First-principles data

According to HSE06, a H interstitial defect neighboring Ga incorporated on the Si sublattice in low quartz (silicon(IV) oxide) (charge +1, spin 1/2, about C1 symmetry, nucleus: Si with 4 O at 1.58 to 1.70 Å, 1.7 Å from the atom with the most spin) (remark: HSE06, which gave the structure, may spread the hole too far) has an atomic spin population (Voronoi partitioning) of -0.015 electrons, a local s-channel spin population (PAW-sphere projection) of -0.004 electrons, a l = 1 component of the spin population in the atom's PAW sphere of -0.010 electrons and a d-orbital spin population in the atom's PAW sphere of -0.005 electrons.
At the HSE06 level, an Au interstitial defect in β-trisilicon tetranitride (P63/m) (charge -2, spin 1/2, about Cs symmetry, nucleus: Si with 4 N at 1.78 to 1.89 Å and 1 Si at 2.47 Å, with the most spin, mean of 2 alike) (remark: this charge is never the stable one) shows an atomic spin population (Voronoi partitioning) of 0.225 electrons, a local s-channel spin population (PAW-sphere projection) of 0.023 electrons, a l = 1 component of the spin population in the atom's PAW sphere of 0.058 electrons and a d-orbital spin population in the atom's PAW sphere of 0.031 electrons.
At the HSE06 level, a H interstitial defect neighboring B incorporated on the Si sublattice in sinoite (disilicon dinitride oxide) (charge -1, spin 1/2, about C1 symmetry, nucleus: Si with 1 O at 1.64 Å and 3 N at 1.71 to 1.74 Å, 2.82 Å from the atom with the most spin) (remark: this charge is never the stable one) shows an atomic spin population (Voronoi partitioning) of -0.001 electrons and a l = 1 component of the spin population in the atom's PAW sphere of -0.001 electrons.
At the PBEsol on HSE06 geometries level, Sn on Si's site next to a vacancy of Si in diamond cubic Si (Fd-3m) (charge 0, spin 1, about D3d symmetry, nucleus: Si with 4 Si at 2.36 to 2.39 Å, 3.92 Å from the atom with the most spin, mean of 6 alike) (remark: the ground state is unsure) shows an atomic spin population (Voronoi partitioning) of 0.012 electrons.
At the r2SCAN on HSE06 geometries level, Co incorporated on the Si sublattice in 4H-carborundum (4H polytype, charge -1, spin 2, on the hexagonal site of Si, about Cs symmetry, nucleus: Si with 4 C at 1.84 to 1.90 Å, 3.08 Å from the atom with the most spin) (remark: the ground state is unsure) shows an atomic spin population (Voronoi partitioning) of 0.018 electrons.
At the HSE06 level, a H interstitial defect neighboring N incorporated on the O sublattice in hafnon (hafnium(IV) silicate) (charge -1, spin 1/2, about C1 symmetry, nucleus: Hf with 8 O at 2.18 to 2.31 Å, with the most spin) (remark: this charge is never the stable one) shows an atomic spin population (Voronoi partitioning) of 0.645 electrons, a local s-channel spin population (PAW-sphere projection) of 0.002 electrons, a l = 1 component of the spin population in the atom's PAW sphere of 0.004 electrons and a d-orbital spin population in the atom's PAW sphere of 0.630 electrons.
At the r2SCAN on HSE06 geometries level, a vacant O site neighboring Mg incorporated on the Hf sublattice in monoclinic hafnium dioxide (charge -1, spin 1/2, on the O site with 3 Hf at a mean 2.08 Å, about C1 symmetry, nucleus: Hf with 6 O at 2.04 to 2.23 Å, 3.39 Å from the atom with the most spin) shows an atomic spin population (Voronoi partitioning) of 0.242 electrons.
According to r2SCAN on HSE06 geometries, a Fe interstitial defect in hexagonal gallium mononitride (charge +3, spin 5/2, about C3v symmetry, nucleus: Ga with 4 N at 1.88 to 2.06 Å and 1 Fe at 2.54 Å, 2.54 Å from the atom with the most spin, mean of 3 alike) has an atomic spin population (Voronoi partitioning) of -0.003 electrons.
At the DD-PBE0 on HSE06 geometries level, N incorporated on the O sublattice neighboring C incorporated on the O sublattice in α-aluminium oxide (R-3c) (charge 0, spin 1/2, about C1 symmetry, nucleus: Al with 5 O at 1.84 to 2.01 Å and 1 N at 1.92 Å, 2.81 Å from the atom with the most spin) shows an atomic spin population (Voronoi partitioning) of 0.017 electrons.
At the DD-PBE0 on HSE06 geometries level, a vacant La site in A-lanthanum(III) oxide (charge -2, spin 1/2, about Cs symmetry, nucleus: La with 7 O at 2.30 to 2.96 Å, 2.86 Å from the atom with the most spin, mean of 2 alike) (remark: this charge is never the stable one; the state is in doubt) shows an atomic spin population (Voronoi partitioning) of -0.008 electrons.
According to HSE06, Mg incorporated on the Sn sublattice in rutile tin(IV) oxide (charge +1, spin 3/2, about Cs symmetry, nucleus: Sn with 6 O at 2.00 to 2.18 Å, 2.18 Å from the atom with the most spin, mean of 2 alike) (remark: a lower, rearranged state exists; the ground state is unsure) has an atomic spin population (Voronoi partitioning) of -0.006 electrons, a local s-channel spin population (PAW-sphere projection) of -0.003 electrons, a l = 1 component of the spin population in the atom's PAW sphere of -0.007 electrons, a d-orbital spin population in the atom's PAW sphere of -0.003 electrons and a f-orbital spin population in the atom's PAW sphere of 0.001 electrons.
According to r2SCAN on HSE06 geometries, a vacant Ga site in cubic gallium monoarsenide (charge 0, spin 3/2, about C3v symmetry, nucleus: As with 3 Ga at 2.45 to 2.46 Å, 3.85 Å from the atom with the most spin, mean of 3 alike) has an atomic spin population (Voronoi partitioning) of 0.363 electrons.
According to DD-PBE0 on HSE06 geometries, Sb incorporated on the Hf sublattice in ordered Hf0.5Zr0.5O2 (Pc) (polar orthorhombic phase, Hf and Zr in alternate (001) planes, charge -2, spin 1/2, about C1 symmetry, nucleus: Hf with 7 O at 2.01 to 2.22 Å, 3.44 Å from the atom with the most spin) (remark: this charge is never the stable one; a lower, rearranged state exists) has an atomic spin population (Voronoi partitioning) of 0.014 electrons.
At the PBEsol on HSE06 geometries level, a phosphorus–gallium divacancy in zinc blende gallium monophosphide (F-43m) (charge -3, spin 1/2, about Cs symmetry, nucleus: P with 4 Ga at 2.35 to 2.39 Å, 2.39 Å from the atom with the most spin, mean of 2 alike) shows an atomic spin population (Voronoi partitioning) of 0.056 electrons.
According to DD-PBE0 on HSE06 geometries, an O interstitial neighboring Si incorporated on the Ga sublattice in indium gallium zinc oxide (InGaZnO4) (P2/m) (Ga and Zn ordered in rows, charge 0, spin 1/2, about C1 symmetry, nucleus: Si with 5 O at 1.70 to 1.74 Å, part of the defect, 1.7 Å from the atom with the most spin) (remark: this charge is never the stable one) has an atomic spin population (Voronoi partitioning) of -0.013 electrons.